Simulation summary

- HoPr₂Si₂ [P4/mbm], (111) facet: DFT (r2SCAN) γ_surf 1.25 J m⁻²
- LiNbO3-type magnesium metastannate, (01-15) facet: DFT (r2SCAN) (remark: may be polar) γ_surf 1.93 J m⁻²
- CdMg₃S₄ [P-4m2], (114) facet: r²SCAN+rVV10 IP 6.52 eV
- O₁₆SnTi₅Zn₄ [P1], nonmagnetic calculation: r²SCANh V/N 11.1 Å3/atom
- CdLu₃Rh₂ [P4/mmm]: r²SCAN+rVV10 computed E_gap 0.00 eV
- Cs₂₄GaO₄₈Pr₈Sb₁₅ [P3m1]: DFT (r2SCAN) (remark: 4f moments left out) magnetic moment per atom 0.00 μ_B/atom
- As₂BeGe [I-42d], (110) facet, atoms: as cut: band alignment in G0W0 (on r²SCAN's bands) G0W0 ionization potential 5.83 eV, depth of the G0W0 quasiparticle conduction band edge below the vacuum level 4.31 eV
- Bi2Ga4O9 [Pbam], (021) surface: DFT (r2SCAN) γ_surf 1.04 J m⁻²
- MgO₆Sr₃Ti [R-3c], nonmagnetic calculation: DFT (r2SCAN) V/N 13.5 Å3/atom
- InAl7Ti8N16 [P-1], no spin: DFT (r2SCAN) theoretical density 5.13 g/cc, crystal binding energy relative to isolated atoms 5.85 eV atom⁻¹, density of states at the Fermi energy 0.341 per eV per atom
- Hg3BeS4 [I-42m], (001) surface: DFT (r2SCAN) (remark: on (001), next to Hg and S) dissociative adsorption barrier of gas-phase H₂ (r2SCAN) 1.139 eV, EFS(H₂ dissociation, adjacent fragments, r²SCAN) -0.04 eV, DFT-r2SCAN transition-state energy for bond cleavage in H₂ 1.14 eV
- O₅PSb [C2/c], (11-2) facet: DFT (r2SCAN) γ_surf 1.14 J m⁻²
- BaKNbS₄ [Pnma]: HSE06 with spin-orbit coupling HSE06 direct–fundamental gap difference including SOC 0.00 eV, Eg(HSE06) − Eg(HSE06+SOC) 0.00 eV
- Hf₂N₃Sc [P-3m1]: DFT (PBEsol) V/N 11.3 Å3/atom
- Nb3P [P42/n]: DFT (r2SCAN) rigidity modulus 77 GPa, elastic modulus (E) 206 GPa
- orthorhombic CoMnSi [Pnma]: a learned potential, on slabs that it relaxed and DFT didn't average surface energy of the equilibrium crystal shape from slabs relaxed with a machine-learned potential rather than DFT 2.30 J m⁻², Wulff area fraction of the main facet family from slabs relaxed with a machine-learning potential but not with DFT 29 %, Wulff shape flatness (MLIP-relaxed slabs, no DFT relaxation) 1.05, equilibrium morphology elongation (slabs optimised with an ML potential, not with DFT) 1.077, sphericity of the equilibrium crystal shape from slabs relaxed with a machine-learning potential rather than DFT 0.97
- langasite-type Ge₂La₃O₁₄SbZn₃: DFT (r2SCAN) high-frequency dielectric constant ε∞ (r2SCAN) 3.73
- Sr8Y3Cu8ScNb4O32 [P1]: r²SCAN+U incompressibility 131 GPa
- GaN₂₇Sc₁₈Y₈ [P3m1]: hybrid DFT (HSE06) computed E_gap 1.07 eV
- MoNb₂Ti₃ [P2₁/m], (101) facet: DFT (r2SCAN) WF 3.43 eV
- beta-cadmium diphosphide [P4₃2₁2]: DFT (PBEsol) enthalpy of formation -0.12 eV atom⁻¹
- HfO₆Si₂ [C2/c], Cl at an interstitial site: DFT (r2SCAN) binding energy for single-Cl insertion -2.26 eV, V(host + one Cl atom) − V(host) 13.6 Å^3, M_tot(host cell + one Cl atom) − M_tot(host cell) 1 μB
- AgAl₇Ba₂ [P-4m2]: DFT (r2SCAN) minimum site-exchange energy of two unlike atoms -0.16 eV
- Al₁₄Mg₃O₂₄ [Cm], (10-1) facet: DFT (r2SCAN) γ_surf 1.53 J m⁻²
- CdFeMnPd₅ [P4/mmm]: DFT (r2SCAN) V/N 15.1 Å3/atom
- NbS3-I [P-1]: DFT (r2SCAN) rigidity modulus 21 GPa, elastic modulus (E) 51 GPa
- CuNdS₂ [P2₁/c], neutral vacant Cu site, in the copper-rich limit: DFT (r2SCAN) E_form 0.49 eV
- Ba₂NaO₆Os [Fm-3m]: DFT (r2SCAN) elongation of the Wulff polyhedron 1, Wulff shape flatness 1, mean specific surface energy of the Wulff polyhedron 0.749 J m⁻², E_form (5 nm NP) -2.123 eV atom⁻¹
- TiTa3N6 [P21/m]: DFT (r2SCAN) computed E_gap 0.00 eV
- SbSiTe3 [R-3], (0001) surface: r²SCAN+rVV10 γ_surf 0.14 J m⁻²
- Cu₁₆ReS₃₂Sn₇Zn₈ [I-4]: hybrid DFT (HSE06) computed E_gap 0.95 eV
- CaGeI4 [C2/m]: r²SCAN+rVV10 enthalpy of formation -1.07 eV atom⁻¹